Computed values

1. ordered Zr0.5Ti0.5O2 [Pmc21, orthorhombic]: r2SCAN (remark: doubtful: two programs disagree under PBEsol) extinction coefficient at 193 nm 1.123
2. ordered Zr0.25Ti0.75O2 [Pm, monoclinic]: r2SCAN (remark: doubtful: two programs disagree under PBEsol) extinction coefficient at 193 nm 1.083
3. zirconium molybdenum oxide (ZrMo2O8) [C2/c, monoclinic]: PBEsol (remark: doubtful: two programs disagree under PBEsol) extinction coefficient at 193 nm 1.272
4. Na3TeF [Pm-3m, cubic]: r2SCAN (remark: doubtful) extinction coefficient at 193 nm 1.637
5. ordered Si0.5Ge0.5O2 [I-4, tetragonal]: PBEsol (remark: doubtful: two programs disagree under PBEsol) extinction coefficient at 193 nm 0.424